First-principles data

HSE06 ΔSCF on r2SCAN+rVV10 geometries run on bare β-Si3N4(0001), surface N atom (bonded to H and 2 Si; 0.3 Å below the adsorbate-free surface's top heavy atom) beside reacted H2 (split into H (on N) and H (on Si)), coverage 0.67 per nm² (remark: its lab check passed, but had no case like this; the surface is metastable, as it has a lower form; other products may be lower) finished: N 1s core-level binding energy (CLBE, from the surface's pre-adsorption vacuum level, aligned to one measured peak) = 404.33 eV, N 1s binding energy shift relative to the substrate peak = 1.67 eV